SmCrB4 (samarium chromium boride) in #55, (010) surface, terminated by 2 B over Sm
functional: DFT-r2SCAN
surface energy γ: 2.76 J/m2

Sc3InO in Pm-3m, (111) surface, ending in half a plane of O over Sc3In
functional: DFT-r2SCAN
surface energy γ: 1.26 J/m2

YRh2Ge2 (yttrium rhodium germanide) in #139, (103) surface, terminated by Rh over Ge
functional: DFT-r2SCAN
surface energy γ: 1.33 J/m2

(10-17)-oriented BiSiTe3 surface in #148, terminated by Te over Te (out of SiTe), Si (out of SiTe), BiTe and Te
functional: r2SCAN+rVV10
surface energy γ: 0.30 J/m2

(10-10)-oriented 6H-Ba3YRu2O9 surface, terminated by a half layer of Ba2Y2 over O
functional: DFT-r2SCAN
surface energy γ: 1.33 J/m2

Sc-Ni-Pd compound Sc5NiPd4 in #123, (110) surface, terminated by Sc5NiPd4 over Sc5NiPd4
functional: DFT-r2SCAN
surface energy γ: 1.30 J/m2

NdScSb in I4/mmm, (103) surface, ending in half a plane of Sc over Sb
functional: r2SCAN+rVV10
surface energy γ: 1.28 J/m2

YVB4 (yttrium vanadium boride) in #55, (100) surface, terminated by B (out of YVB2) over B, YVB (out of YVB2) and B
functional: DFT-r2SCAN
surface energy γ: 2.94 J/m2

Ba4ErRu3O12 (barium erbium ruthenium oxide) in #8, (31-1) surface, terminated by a half layer of O over Ba4ErRu3O4
functional: DFT-r2SCAN
surface energy γ: 1.31 J/m2

BiCuO3 (bismuth copper oxide) in #62, (011) surface, terminated by a half layer of O over a half layer of Cu, a half layer of O and Bi
functional: DFT-r2SCAN
surface energy γ: 0.73 J/m2

ZnMn3O7 (zinc manganese oxide) in #148, (01-15) surface, terminated by O over O, Zn, O (out of MnO2), MnO (out of MnO2), Mn, O and MnO
functional: r2SCAN+U
surface energy γ: 1.08 J/m2

Gd6IrO12 (gadolinium iridium oxide) in #148, (0001) surface, terminated by 3 O over 3 O and 3 Gd
functional: DFT-r2SCAN
surface energy γ: 0.87 J/m2

YAgSn2Se4 (yttrium silver tin selenide) in #10, (100) surface, terminated by a half layer of YSn over 2 Se
functional: r2SCAN+rVV10
surface energy γ: 0.47 J/m2

(10-17)-oriented GeAs2Se4 surface in #166, terminated by a half layer of GeAs2Se2 over Se
functional: r2SCAN+rVV10
surface energy γ: 0.31 J/m2

(001)-oriented Sn(SCN)F surface in #62, terminated by S over SnC
functional: r2SCAN+rVV10
surface energy γ: 0.14 J/m2

(103)-oriented Sr2Ca2P2O surface in #139, terminated by a half layer of Sr2Ca over P
functional: DFT-r2SCAN
surface energy γ: 1.01 J/m2